Calculated properties

Task: estimate the DFT-r2SCAN result for SrZnAg (space group #187).
Answer: bulk resistivity at room temperature 15 uOhm cm